Relaxed structures from a DFT study of Ni on Zr's site in ZrO2 (P21/c)

They can include metastable forms, forms that only their symmetry keeps from distorting, and reference structures, such as a clean host or a free molecule. Many lattices were held, and may come from another functional. Learned potentials proposed many of the starting structures, and made any amorphous part.

A supercell with the defect (1 Ni, 96 O and 47 Zr atoms, charge -2, net moment 2 μB), relaxed in HSE06:
144
Lattice="-4.2917 -10.4497 -5.2508 4.2917 -10.4497 5.2508 -11.1685 5.2249 5.2802" pbc="T T T"
Zr -3.402 -10.253 -3.75
O -4.96 -9.114 -2.72
O -4.516 -11.772 -2.453
O -4.489 -6.58 -2.499
O -2.615 -14.767 -1.835
O -2.615 -9.553 -1.835
O -7.781 -9.549 -1.813
O -2.619 -4.346 -1.834
Zr -6.07 -10.672 -1.501
Zr -6.039 -5.435 -1.523
Zr -3.826 -13.282 -1.101
Zr -8.965 -8.054 -1.082
Zr -3.812 -8.072 -1.1
O -2.104 -17.384 -0.781
O -7.273 -12.164 -0.767
O -2.116 -12.159 -0.784
O -12.392 -6.946 -0.774
O -7.25 -6.934 -0.779
O -2.104 -6.948 -0.791
O -0.208 -19.637 -0.072
O -5.385 -14.396 -0.121
O -0.232 -14.407 -0.13
O -10.52 -9.184 -0.108
O -5.386 -9.178 -0.104
O -0.226 -9.18 -0.128
O -10.521 -3.962 -0.108
O -0.223 -3.978 -0.128
O -5.369 -3.943 -0.116
O -10.07 -6.496 0.148
O -4.922 -6.487 0.129
O -4.944 -11.719 0.154
O -3.051 -13.96 0.794
O -8.199 -8.73 0.816
O -3.06 -8.738 0.8
O -13.325 -3.547 0.809
O -8.197 -3.507 0.812
O -3.036 -3.505 0.795
Zr -1.319 -18.104 1.092
Zr -6.509 -12.853 1.121
Zr -1.336 -12.84 1.106
Zr -11.652 -7.62 1.119
Zr -6.487 -7.61 1.112
Zr -1.341 -7.616 1.105
Zr -11.658 -2.396 1.115
Zr -6.482 -2.387 1.109
Zr -1.319 -2.334 1.06
Zr -4.231 -15.458 1.536
Zr 0.906 -15.454 1.522
Zr -4.256 -10.23 1.544
Zr 0.921 -10.221 1.541
Zr -9.4 -5.004 1.546
Zr -4.24 -4.983 1.52
Zr 0.91 -4.988 1.516
Zr -4.244 0.23 1.535
Zr -9.404 -10.231 1.551
O -2.524 -16.568 1.843
O -2.552 -11.358 1.847
O -7.683 -6.115 1.845
O -2.537 -6.116 1.834
O -7.69 -0.89 1.843
O -7.691 -11.346 1.855
O -12.813 -6.123 1.872
O -2.545 -0.885 1.86
O -5.799 -14.333 2.515
O -0.65 -14.333 2.492
O -10.958 -9.101 2.526
O -5.817 -9.104 2.519
O -0.718 -9.104 2.493
O -10.956 -3.881 2.525
O -5.809 -3.88 2.513
O -0.646 -3.871 2.501
O -5.813 1.352 2.513
O -0.217 -11.787 2.75
O -5.349 -17.016 2.768
O -10.513 -11.779 2.784
O -5.368 -11.796 2.777
O -10.493 -6.564 2.78
O -5.357 -6.568 2.757
O -0.21 -6.567 2.752
O -10.511 -1.341 2.776
O -5.368 -1.342 2.767
O -8.621 -14.777 3.435
O -3.47 -14.773 3.433
O -8.636 -9.558 3.442
O -3.492 -9.559 3.433
O 1.599 -9.52 3.394
O -8.63 -4.33 3.438
O -3.48 -4.322 3.422
O -8.641 0.914 3.427
Zr -6.925 -15.9 3.741
Zr -1.765 -10.665 3.731
Zr -6.921 -5.454 3.745
Zr -1.767 -5.441 3.727
Zr -6.944 -0.208 3.739
Zr -12.078 -10.679 3.759
Zr -6.937 -10.687 3.762
Zr -12.076 -5.45 3.754
Zr -12.07 -0.224 3.756
Zr 0.485 -8.075 4.143
Zr -9.879 -13.339 4.186
Zr -4.673 -13.284 4.169
Zr 0.564 -13.235 4.163
Zr -9.827 -8.058 4.18
Zr -4.687 -8.06 4.168
Zr -9.829 -2.834 4.177
Zr -4.685 -2.84 4.176
Zr -9.881 2.456 4.174
O -8.132 -12.174 4.485
O -2.967 -12.161 4.475
O 2.235 -12.163 4.46
O -8.107 -6.958 4.462
O -2.969 -6.939 4.46
O -8.122 -1.708 4.474
O -6.238 -9.192 5.15
O -1.098 -9.176 5.135
O -6.251 -3.962 5.142
O -10.94 -11.72 5.405
O -5.791 -11.727 5.401
O -0.633 -11.707 5.386
O -10.955 -6.503 5.399
O -5.79 -6.496 5.38
O -0.652 -6.473 5.391
O -10.941 -1.277 5.405
O -5.793 -1.271 5.402
O -10.789 3.822 5.556
O -9.069 -8.742 6.068
O -3.912 -8.728 6.053
O 1.223 -8.715 6.065
O -9.065 -3.497 6.056
O -3.92 -3.517 6.059
O -9.022 1.673 6.057
Zr -7.361 -7.586 6.41
Zr -2.203 -7.604 6.361
Zr -7.353 -2.39 6.388
Zr -5.113 -10.214 6.806
Zr -5.154 -5.024 6.833
O -8.576 -6.128 7.038
O -8.554 -11.359 7.112
O -3.387 -6.114 7.098
O -8.558 -0.907 7.124
O -6.696 -9.113 7.78
O -6.662 -3.841 7.762
O -6.171 -6.579 7.991
Ni -7.9 -5.354 8.802
